DFT results

Task: estimate the r2SCAN result for L12 Ag$_{3}$In (remark: not checked against measurements).
Answer: electron-phonon mass enhancement parameter λ 0.361, transport EPC constant λ$_{tr}$ 0.366 and ω$_{ln}$ (log-averaged phonon frequency) 8.44 meV

Q: What does r2SCAN ΔSCF on r2SCAN+rVV10 geometries give for a C atom (bonded to 2 H, C and S) of intact adsorbed BuSH on a-HfO$_{2}$ functionalized with OH at 6.7 groups/nm² (coverage 0.84 per nm²) (remark: not checked against measurements; one small patch, and a learned potential made the glass)?
A: The core-level C 1s binding-energy shift (relative to C bonded to 2 H, C and S in gaseous BuSH) is -1.07 eV, the initial-state part of the C 1s shift (relative to C bonded to 2 H, C and S in gaseous BuSH) is 0.30 eV and the final-state (screening) part of the C 1s shift (relative to C bonded to 2 H, C and S in gaseous BuSH) is -1.37 eV.

Task: estimate the HSE06 result for a substitutional Y impurity at the Si site in β-silicon nitride (net spin 2 μB at charge +1 and 1 μB at charge 0) (remark: it has rearranged away from the named sites; such barriers missed their lab check, and real ones can be far lower).
Answer: classical hole trapping barrier from configuration-coordinate potential energy curves, defect charge 0 before capture 0.05 eV and Marcus barrier for hole capture in charge state 0 0.06 eV

Task: estimate the harmonic transition-state theory on rev-vdW-DF2 result for the reaction Rh(cod)(Cp)* → Rh(cyclo[CCHCHCHCH])(cod)* + H* on Rh(111) precovered with 1.3 (Cp) per nm² (1.57 nm² cell, cod: 1,5-cyclooctadiene) (remark: this method missed its lab check on clean surfaces' barriers; may be too fast, as any rise to the separated fragments isn't counted).
Answer: lg(k$_{fwd}$/s⁻¹) at 200 °C 11.1, lg(k$_{fwd}$/s⁻¹) at 300 °C 11.4 and lg(k$_{fwd}$/s⁻¹) at 400 °C 11.6

Task: estimate the HISS result for the N_O defect in a-Ga-Zn-O (Ga/Zn = 1/1) (at an O site originally bonded to Ga at 1.92 Å, Ga at 1.96 Å, Zn at 2.00 Å, Zn at 2.21 Å, Fermi level at the conduction band minimum, against ½N2 and ½O2) (remark: a learned potential made the glass; not checked against measurements, and a related check on crystals missed; a single hole may be bound too weakly; one site in one model).
Answer: energy of formation for charge state 0 5.03 eV

Task: estimate the CCSD(T)//ωB97X-D3(BJ) result for the gas-phase ion-pair formation e⁻ + WCpH → WCp⁺ + H⁻ + e⁻ (remark: not checked against measurements; a ground state's spin is unsure).
Answer: minimum energy thermochemically required for the reaction at 0 K 9.12 eV

Q: What does ωB97M-V/SMD//B3LYP-D4 give for the cleavage of the Mo–O bond by H$_{2}$O$_{2}$ (O–O bond retained) in water for the MoO$_{2}$(OH)-OMoO$_{2}$OH cluster model of MoO$_{3}$ (3 further explicit waters, etchant at 1 mol/L, a path on which the metal first binds the new group) (remark: this method missed its lab check; no saddle was found, so a constrained structure stands in for it; includes the metal's uptake of water; the metal may hold too few waters; forms with a further bridge, which can be much lower, were left out)?
A: The G(TS1) − G(separated reactants) for Mo–O formation at 25 °C is 31.1 kJ/mol.

Q: What does r2SCAN give for interstitial Ni in cubic CoSi$_{2}$ (cobalt disilicide) [Fm$\bar{3}$m] (remark: not checked against measurements)?
A: The formation energy relative to the most stable Ni site in the extreme Co-rich limit, where a native defect has zero formation energy is 0.41 eV, the formation energy relative to the most stable Ni site in the extreme Si-rich limit, where a native defect has zero formation energy is 1.34 eV and the formation energy relative to the most stable Ni site, at the midpoint of the chemical potential range is 0.88 eV.